DFT results

| Formula | Symmetry | Case | Method | c44 [GPa] | Isotropic Poisson ratio (VRH) | Longitudinal sound speed in the polycrystalline material [km s⁻¹] | Polycrystalline transverse sound velocity [km s⁻¹] | θ_D from elastic constants [K] |
|---|---|---|---|---|---|---|---|---|
| Hg2SeTe | P3m1 | - | SevenNet-l3i5 (machine-learned potential) | 9.02 | 0.373 | 2.607 | 1.174 | 121.6 |
| SiGe | P63mc | on the lattice of SiSn | GFN1-xTB (tight binding) | 24.19 | 0.313 | 5.638 | 2.943 | 324.7 |